r2SCAN+rVV10 run on bare cubic TaN(100), distorted, HfCl4 adsorbed, 1.54 nm² cell (remark: the ideal slab's distortion is peculiar to this cell) finished: nearest-neighbour distance from the molecule's Hf to surface N = 2.07 Å, nearest-neighbour distance from the molecule's Cl to surface Ta = 2.53 Å, Δd_max(Hf–Cl)/d_0 upon adsorption = 9 %, q_Bader of the adsorbed molecule = -0.74 e